We ran r2SCAN meta-GGA on Cl substituting for Al at the Σ3 (111)[1-10] symmetric tilt grain boundary in RuAl with the CsCl structure (solute at the Al site with the most free volume, 1 atom per 0.62 nm²) (remark: not checked against measurements) and found that its impurity segregation energy with respect to a substitutional lattice site in bulk RuAl (negative if bound) is -0.58 eV.
When an In atom (bonded to 5 O; 3.64 Å from the defect) at an O vacancy holding one H (charge +1; as H on metal; the missing O was bonded to 1 In and 2 Ga; nearest metals Ga at 1.8 Å, Ga at 1.8 Å, In at 2.2 Å, Zn at 3.4 Å and In at 3.4 Å) in amorphous InGaZnO4 with a low mass density of 5.53 g cm⁻³ is calculated with r2SCAN meta-GGA (remark: such values missed their lab check, which had only other elements; a learned potential made the glass; the sign means little, as η is near 1), the C_Q(¹¹⁵In) is -193 MHz and the asymmetry parameter of the nuclear quadrupole interaction is 0.91.
We ran r2SCAN+rVV10 on CoCp2 adsorbed on hydroxylated wurtzite ZnO(10-10), with 3.0 terminal OH, 3.0 bridging OH and 3.0 H2O per nm² (coverage 0.75 per nm², intact) (remark: the gap nearly closes, so it's sensitive to the cell and method) and found that its change in nonlocal dispersion energy on adsorption is -0.46 eV.
We ran rev-vdW-DF2 on an ordered monolayer of the sulfonic acid C12H26O3S (R-SO3H → RSO3* + H*, R = dodecyl, H* on a surface anion) on pristine m-WO3(001) (remark: not checked against measurements; a small difference, which magnifies errors; at one density or more, protons moved, so the layer isn't quite the equation's product) and found that its ΔE_rxn per additional molecule for a coverage change from 1.84 to 3.69 nm⁻² (exothermic if negative) is -2.3 eV.
We ran a mean-field microkinetic model on rev-vdW-DF2 (worse than guessing on published processes) on thermal ALD of Rh on Rh(111) from RhCp(CO)2, then CH3OH (doses: 10 Pa for 2 s then 100 Pa for 10 s, with 5 s purges) (remark: this model missed its lab check; the model has no sink for the precursor's carbon, so any that stays limits growth; no growth of Rh, with solid C favoured; that may be false, as this functional puts deposition too far uphill) and found that its net per-cycle Rh growth at 200 °C is 0.00 atoms/nm², its net per-cycle Rh growth at 300 °C is 0.00 atoms/nm² and its net per-cycle Rh growth at 400 °C is 0.00 atoms/nm².
We ran LAK on r2SCAN geometries on a Ga atom (bonded to 4 O at 1.82 to 1.89 Å) in amorphous In-Ga-Zn-O (In:Ga:Zn = 1:1:2) (quenched, defect-free, sample ID 2) (remark: such values missed their lab check; a learned potential made the glass) and found that its ⁷¹Ga quadrupole coupling C_Q (eQV_zz/h) is -12.3 MHz.
When a free-standing 3.01 nm thick (111) film of RhAl (Pm-3m) (35 atomic layers, both faces Al-terminated, 300 K, current along [10-1], by projection on atomic spheres) is calculated with r2SCAN meta-GGA, the layer-resolved ballistic conductance fraction (layer 7 from the top, Al plane) is 0.5 %, the layer-resolved ballistic conductance fraction (layer 8 from the top, Rh plane) is 4.5 %, the layer-resolved ballistic conductance fraction (layer 9 from the top, Al plane) is 0.4 %, the layer-resolved ballistic conductance fraction (layer 10 from the top, Rh plane) is 4.6 %, the layer-resolved ballistic conductance fraction (layer 11 from the top, Al plane) is 0.4 % and the layer-resolved ballistic conductance fraction (layer 12 from the top, Rh plane) is 4.9 %.
We ran r2SCAN+rVV10 on the etch step (*O)SiF3 + CH3F(g) → *OCH3 + SiF4(g) (CH3F breaking the last Si-O back bond; once the site has reacted with 2 HF) on amorphous SiO2 surface with a coverage of 4.1 OH/nm² (at the silicon atom originally bound to fluorine at 1.56, 1.57 and 1.57 Å and to oxygen at 1.60 Å, with the 1.60 Å bond being cleaved, 1.45 nm² slab model) (remark: this method missed its lab check on barriers; one patch of a glass that a learned potential made; one site of one small amorphous model; the surface is metastable, as it has a lower form) and found that its reaction barrier measured from the adsorbed initial state is 2.19 eV, its barrier height relative to the separated reactants is 1.79 eV, its reverse barrier from the adsorbed products is 2.05 eV and its effective barrier (largest energy rise from an earlier to a later state along the pathway, including desorption) is 2.19 eV.
We ran transition-state theory on optB88-vdW//r2SCAN+rVV10 on tetrakis(ethylmethylamido)hafnium adsorbed on a full inhibitor layer of 3-hexyne (bound by hexyne → C6H9* + ½ H2; 2.7 per nm²) on clean Cu(111) (supercell area of 1.48 nm²) (remark: not checked against measurements; with estimated vibrations) and found that its log10(k_des/s⁻¹) for molecular desorption at 150 °C is 9.5, its log10(k_des/s⁻¹) for molecular desorption at 250 °C is 11.6 and its log10(k_des/s⁻¹) for molecular desorption at 350 °C is 13.0.
When the F_{O}–H_{i} center in α-Al2O3 (R-3c) (charge 0, atom: F with 3 Al at 1.76 to 2.16 Å and 1 O at 2.25 Å, part of the defect) is calculated with r2SCAN meta-GGA, the F Bader charge q (ground state) is -0.93 e.
When gaseous BMeCl (name: chloro(methyl)boron) is calculated with ωB97M-V without VV10//ωB97X-D3(BJ), the molecular dipole moment is 1.34 D.
We ran HSE06 hybrid DFT on a trivalent carbon defect bonded to three silicon atoms near the interface of SiO2 on the polar faces of 4H-SiC (0.8 Å into the 4H-SiC from interface 2, the C face, (000-1), of 4H-SiC against SiO2, total charge -1, reaction: C-H + H in a bond of the channel → bare C + H2) (remark: one path at one site in one model; the bonds that change differ from those named; an end point may not be fully relaxed; the path dips below its end; the reactants have a lower arrangement; this method missed its lab check) and found that its energy difference between final and initial states, E_f − Ei is -2.20 eV.